Calculated properties

- the gas-phase ion-pair formation e⁻ + MoCpCl2 → MoCpCl⁺ + Cl⁻ + e⁻: r2SCAN-D4//ωB97X-D3(BJ) (remark: not checked against measurements) thermodynamic threshold (T = 0 K) 6.94 eV
- gas-phase ion-pair formation e⁻ + OsMe2 → OsMe⁺ + CH3⁻ + e⁻: CCSD(T)//ωB97X-D3(BJ) (remark: not checked against measurements) thermodynamic threshold (T = 0 K) 10.40 eV
- gas-phase dissociative electron attachment e⁻ + SiMe3(NH2) → SiMe2(NH2) + CH3⁻: ωB97M-V//ωB97X-D3(BJ) (remark: not checked against measurements) thermodynamic threshold (T = 0 K) 3.92 eV
- gas-phase dissociative electron attachment e⁻ + SbHMe → SbMe⁻ + H: ωB97M-V//ωB97X-D3(BJ) (remark: not checked against measurements) thermodynamic threshold (T = 0 K) 1.63 eV
- gas-phase ion-pair dissociation e⁻ + SiF2I2 → SiF2I⁺ + I⁻ + e⁻: ωB97M-V//ωB97X-D3(BJ) (remark: not checked against measurements) thermodynamic threshold (T = 0 K) 8.29 eV
- gas-phase dissociative ionization e⁻ + MgHEt → MgH⁺ + C2H5 + 2 e⁻: CCSD(T)//ωB97X-D3(BJ) (remark: not checked against measurements) thermodynamic threshold (T = 0 K) 9.36 eV
- gas-phase negative ion formation via e⁻ + IrO2Br → IrOBr⁻ + O: CCSD(T)//ωB97X-D3(BJ) (remark: not checked against measurements; a large triples correction; a ground state's spin is unsure; spin-contaminated) thermodynamic threshold (T = 0 K) 2.38 eV
- gas-phase dissociative ionization e⁻ + MoCl4(NEtMe) → MoCl4 + NEtMe⁺ (rearranged) + 2 e⁻: ωB97M-V//ωB97X-D3(BJ) (remark: not checked against measurements) thermodynamic threshold (T = 0 K) 6.90 eV